DFT results

Within HSE06 with independent particles, KCuO [I4/mmm] is found to have an Abbe number from the HSE06 band structure of 11.7, an electronic dielectric constant ε_∞ (HSE06, IPA) of 3.32 and an α_HSE06(193 nm) of 39.39 per μm.
Within HSE06 with independent particles, RbNaCrO₄ [#159] is found to have an Abbe number from the HSE06 band structure of 20.4, an electronic dielectric constant ε_∞ (HSE06, IPA) of 3.01 and an α_HSE06(193 nm) of 52.10 per μm.
Within HSE06 with independent particles, La₂MgSnO₆ [#14] is found to have an Abbe number from the HSE06 band structure of 47.6 and an electronic dielectric constant ε_∞ (HSE06, IPA) of 3.80.
Within HSE06 with independent particles, thortveitite (Sc₂Si₂O₇) [#12] is found to have an Abbe number from the HSE06 band structure of 57.3, an electronic dielectric constant ε_∞ (HSE06, IPA) of 3.01 and an α_HSE06(248 nm) of 0 per μm.